First-principles data

HSE06 gives rhombohedral PbMo3Nb3Ge in No. 146 (uniaxial [0001] strain of +1%) a mean atomic volume of 16.8 Å3/atom.

r²SCAN gives orthorhombic Sn2Al3IrScY2 in No. 38 a mean atomic volume of 21.1 Å3/atom.

r²SCAN+D3(BJ) predicts that tetragonal ZnPd3Y2Si4 in No. 115 (-2% isotropic strain within the (001) plane) has a mean atomic volume of 16.6 Å3/atom.

PET-OMAD-S+D3(BJ) (machine-learned potential) gives monoclinic Hg3Cd2S2Te3 in No. 8 a mean atomic volume of 29.2 Å3/atom.